First-principles data

Compound & Space group & System & Method & Remark & DFT-RPBE CO2 dissociation barrier relative to the adsorbed molecule [eV] & RPBE energy of CO2 fragments coadsorbed on neighboring sites [eV] & CO2 dissociation TS energy (RPBE) [eV] \\
\hline
Li6Al & R-3m & (0001) surface & RPBE & on (0001), next to Li & 0.79 & -1.69 & -1.47 \\